Computed values

We ran PBEsol on MgCd3S2Se2 [R3m] and found that its average volume per atom is 20.5 Å³/atom. When BaAl2Ga2O7 [P6_3/m] (under an applied pressure of 1.5 GPa) is calculated with PBEsol, the hole conductivity effective mass (directional harmonic mean) is 2.205 m_e. We ran r2SCAN on ZnCdSbN3 [Cm] (remark: doubtful: two programs disagree under PBEsol) and found that its index of refraction at 589 nm is 2.652 and its imaginary refractive index (193 nm) is 1.135. We ran r2SCAN on TiMo3N4 [P2/m] (under biaxial strain of +3% in the (001) plane) and found that its longest Ti–neighbour distance in the first coordination sphere is 2.173 Å and its out-of-plane strain normal to (001) is -1.519 %. We ran HSE03 on C14H20CuF12N2O2 [P2/c] and found that its calculated E_g is 3.45 eV. We ran vdW-DF-cx on W6CoPtNi4 [Amm2] and found that its mean density of states in a window of roughly ±0.4 eV centred on E_F is 0.796 states/eV per atom. We ran SCAN on BaSi7P10 [P1] and found that its electron band mass is 0.34 m_e. We ran HSE06 on Pd2Bi [Cmc2_1] (in the Pd2Sb lattice) and found that its calculated E_g is 0.00 eV. As measured, unstrained Pd2Bi (phase not stated) has a band gap of 0 eV (a metal, no gap).